Calculated properties

crystal  theory  valence offset (film less substrate) [eV]  conduction offset (film less substrate) [eV]
SiO2(100) [P41212] grown on Sc2O3(110) [Ia-3]  r2SCAN+rVV10 with HSE06 band edges  -0.89  0.98